Task: estimate the SevenNet-0 (machine-learned potential) result for tetragonal Mg₂ZrTiO₆ (P4/mmm).
Answer: lowest zone-centre optic mode frequency (negative when imaginary) -282.1 1/cm

Task: estimate the MACE-MPA-0 (machine-learned potential) result for SrMg2Zn6 (Immm).
Answer: lowest zone-centre optic mode frequency (negative when imaginary) -32.16 1/cm

Q: What does DFT-PBEsol give for tetragonal CuIn₃P₂Te₂ (P4̄m2)?
A: The lowest zone-centre optic mode frequency (negative when imaginary) is 42.28 1/cm.

Task: estimate the DFT (LDA) result for dhcp aluminum (P6₃/mmc) (+2.25% (0001) biaxial strain, out-of-plane dimension fixed).
Answer: lowest zone-centre optic mode frequency (negative when imaginary) 76.60 1/cm

Q: What does SevenNet-l3i5 (machine-learned potential) give for orthorhombic BaPbHf₂O₆ (Pmm2)?
A: The lowest zone-centre optic mode frequency (negative when imaginary) is 34.34 1/cm.

Task: estimate the SevenNet-0 (machine-learned potential) result for SrCuBi (P4/nmm).
Answer: lowest zone-centre optic mode frequency (negative when imaginary) -36.93 1/cm

Task: estimate the PET-OMAD-S (machine-learned potential) result for MgGeO3 (Pbca) (-2.25% biaxial strain in the (001) plane).
Answer: lowest zone-centre optic mode frequency (negative when imaginary) 41.43 1/cm

Q: What does PET-OMAD-S (machine-learned potential) give for cubic Cs₂SiH₆ (Fm3̄m)?
A: The lowest zone-centre optic mode frequency (negative when imaginary) is 66.92 1/cm.

Q: What does DFT-PBEsol give for tetragonal ordered Ge₀.₅Si₂.₅N₄ (I4̄)?
A: The lowest zone-centre optic mode frequency (negative when imaginary) is 217.4 1/cm, the mean clamped-ion dielectric constant is 4.881, the mean long-wavelength refractive index is 2.209 and the signed birefringence (nε − nω) is 0.000.

Q: What does DFT-PBEsol give for Nb2BiN6 (C2/m)?
A: The lowest zone-centre optic mode frequency (negative when imaginary) is -284.3 1/cm.

Q: What does rVV10 give for triclinic C₆H₁₂P₂O₈ (P1̄)?
A: The lowest zone-centre optic mode frequency (negative when imaginary) is 56.00 1/cm.

Task: estimate the DFT-PBEsol result for tetragonal K₂GeCl₆ (I4/m).
Answer: lowest zone-centre optic mode frequency (negative when imaginary) 25.07 1/cm

Task: estimate the DFT-PBEsol result for orthorhombic AgGaSnSe₄ (Imma).
Answer: lowest zone-centre optic mode frequency (negative when imaginary) 44.18 1/cm

Task: estimate the MACE-MPA-0 (machine-learned potential) result for AuBe5-type UNi₅ (+3% (001) biaxial strain, out-of-plane dimension fixed).
Answer: lowest zone-centre optic mode frequency (negative when imaginary) 63.58 1/cm

Q: What does rVV10 give for monoclinic C₂₉H₂₃OP (Cc) (under 2 GPa pressure)?
A: The lowest zone-centre optic mode frequency (negative when imaginary) is 38.17 1/cm.

Q: What does rVV10 give for trigonal ZnSnSeTe (P3m1)?
A: The lowest zone-centre optic mode frequency (negative when imaginary) is 20.23 1/cm.

Q: What does PET-OMAD-S (machine-learned potential) give for rhombohedral Mg₂Zn₃S₄Te (R3m)?
A: The lowest zone-centre optic mode frequency (negative when imaginary) is 29.52 1/cm.

Task: estimate the MACE-MPA-0 (machine-learned potential) result for a sheet of Sn2HfS6.
Answer: lowest zone-centre optic mode frequency (negative when imaginary) 41.01 1/cm

Task: estimate the DFT-PBEsol result for rhombohedral Ga₃AlBN₅ (R3m).
Answer: lowest zone-centre optic mode frequency (negative when imaginary) 91.30 1/cm

Task: estimate the vdW-DF-cx result for cubic PbSrBiSbO₆ (F4̄3m).
Answer: lowest zone-centre optic mode frequency (negative when imaginary) -211.8 1/cm

Q: What does PET-OMat-S (machine-learned potential) give for cubic Pt₇Ag (Fm3̄m)?
A: The lowest zone-centre optic mode frequency (negative when imaginary) is 80.36 1/cm.

Task: estimate the MACE-MPA-0 (machine-learned potential) result for tetragonal Pt₄Pd₄Ga (I4/mmm).
Answer: lowest zone-centre optic mode frequency (negative when imaginary) 80.56 1/cm

Q: What does PET-OMat-S+D3(BJ) (machine-learned potential) give for cubic LiNbRuSi (F4̄3m)?
A: The lowest zone-centre optic mode frequency (negative when imaginary) is 259.5 1/cm.

Task: estimate the PET-OMat-S (machine-learned potential) result for Co3Ni2Si5 (P4/mmm).
Answer: lowest zone-centre optic mode frequency (negative when imaginary) 65.68 1/cm

Task: estimate the DFT-PBEsol result for tetragonal Ag₂Cu₂TiS₄ (I4̄2m).
Answer: lowest zone-centre optic mode frequency (negative when imaginary) 51.69 1/cm, mean clamped-ion dielectric constant 8.429 and mean long-wavelength refractive index 2.903

Task: estimate the PET-MAD-S 1.6 (machine-learned potential) result for tetragonal Pb₃HgS₄ (P4/mmm).
Answer: lowest zone-centre optic mode frequency (negative when imaginary) -35.94 1/cm

Q: What does MACE-MPA-0 (machine-learned potential) give for cubic HfZr₃Co₄Pd₄In₄ (P4̄3m)?
A: The lowest zone-centre optic mode frequency (negative when imaginary) is 55.71 1/cm.

Task: estimate the SevenNet-l3i5 (machine-learned potential) result for tetragonal Ba₂SrSn₂O₇ (I4/mmm).
Answer: lowest zone-centre optic mode frequency (negative when imaginary) 42.17 1/cm

Q: What does DFT-PBEsol give for MnPtAu2 (P4/mmm) (remark: not the ground state)?
A: The lowest zone-centre optic mode frequency (negative when imaginary) is 95.59 1/cm.

Q: What does DFT-PBEsol give for C15 ScNi₂ (under 5 GPa pressure)?
A: The lowest zone-centre optic mode frequency (negative when imaginary) is 113.6 1/cm.

Q: What does WC give for trigonal BaSnV₂O₈ (P3̄m1)?
A: The lowest zone-centre optic mode frequency (negative when imaginary) is -78.10 1/cm.

Q: What does DFT-PBEsol give for tetragonal Sc₂MnCdC (P4/mmm) (remark: not the ground state; doubtful)?
A: The lowest zone-centre optic mode frequency (negative when imaginary) is 93.60 1/cm.